Computed values

At the MACE-MPA-0 (machine-learned potential) level, Te substituting for Sb in BaMg2Sb2 (space group C2/c) (1 in 16) shows a substitution energy of -0.81 eV.
At the PBEsol level, iron at the copper position (Fe_Cu) in Mg-Pd-Cu compound Mg₆Pd₂Cu (space group P3̄m1) (1 in 4) shows a substitution energy of 1.41 eV.
According to TM, nickel at the silicon position (Ni_Si) in CdSiP₂ (cadmium silicon phosphide) (space group I4̄2d) (1 in 8) (remark: doubtful: it includes the strain energy of another functional's geometry) has a substitution energy of 2.14 eV.
According to LDA, tin at the silicon position (Sn_Si) in K₂SiAs₂ (space group Ibam) (1 in 10) has a substitution energy of 0.42 eV.
According to PBEsol+D3, sulfur at the oxygen position (S_O) (next to 1 Al) in Ca₃Al₂O₆ (tricalcium aluminate) (space group I4/mmm) (1 in 30) (remark: doubtful: it includes the strain energy of another functional's geometry) has a substitution energy of 3.23 eV.
According to PBEsol, mercury at the indium position (Hg_In) in tetragonal silver indium diselenide (1 in 10) has a substitution energy of 1.32 eV.
According to PBEsol, ruthenium at the iron position (Ru_Fe) in Zr-Fe compound Zr₃Fe (space group Cmcm) (1 in 6) has a substitution energy of -0.41 eV.
According to HSE06, V substituting for Ti (site 3 of 3) in Ti3SiO8 (space group Pm) (1 in 6) has a substitution energy of 2.08 eV.
At the SOGGA11 level, Y substituting for Ta in TaCo2Al (space group Fm-3m) (1 in 8) (remark: doubtful: it includes the strain energy of another functional's geometry) shows a substitution energy of 0.47 eV.
At the optB88-vdW level, strontium at the lanthanum position (Sr_La) (7-fold site) in La-Ni-Pb compound La₄Ni₃Pb₄ (space group R3) (1 in 12) (remark: doubtful: it includes the strain energy of another functional's geometry) shows a substitution energy of 0.19 eV.
At the r²SCAN+SOC level, silver at the gold position (Ag_Au) in alpha-TiAu (1 in 16) (remark: doubtful: it includes the strain energy of another functional's geometry) shows a substitution energy of 0.85 eV.
At the GAM level, iodine at the sulfur position (I_S) in mercury thallium sulfide HgTl₄S₂ (space group P1̄) (1 in 10) (remark: doubtful) shows a substitution energy of -0.07 eV.
At the MACE-MPA-0 (machine-learned potential) level, erbium at the yttrium position (Er_Y) in yttrium hafnium phosphide Y₂HfP₃ (space group P3̄m1) (1 in 8) shows a substitution energy of 0.02 eV.
At the r2SCAN level, copper at the iron position (Cu_Fe) in D019 Fe₃Ga (1 in 18) shows a substitution energy of 0.20 eV.
According to MS1, tin at the germanium position (Sn_Ge) in chalcopyrite ZGP (1 in 16) (remark: doubtful: it includes the strain energy of another functional's geometry) has a substitution energy of 0.32 eV.
At the r2SCAN level, indium at the gallium position (In_Ga) in Mn-Ga compound Mn₃Ga (space group P2₁/m) (1 in 8) (remark: doubtful: the cell isn't fully relaxed) shows a substitution energy of 0.48 eV.